DFT results

α-cristobalite SiO₂(101) with a single-silanol density of 4.9 nm⁻², band of the O-H stretch of OH bonded to Hf and Si (one mode per cell) at the reacting site before the step Hf-O-H* + SiMe3(NMe2) → Hf-O-SiMe3* + HNMe2 (earlier: HfCl4 binds at O-H and loses Cl as HCl, then H2O replaces the grafted group's Cl with OH, releasing HCl (three times)), A_cell = 1.6 nm² | PBEsol (remark: not checked against measurements) | infrared intensity (per cell, field normal to the surface) 20 km/mol